Calculations on a Si atom (bonded to N and 3 C) of intact adsorbed SiMe3(NMe2) on pristine InP (110) facet (surface coverage 0.68 nm⁻²) with r2SCAN+rVV10 yield a Si–N bond length of 1.82 Å, a minimum bond distance r$_{min}$(Si–C) of 1.86 Å, a largest bond length d(Si–C) of 1.87 Å and a height z (z = 0 at the top heavy atom of the adsorbate-free surface) of 3.2 Å.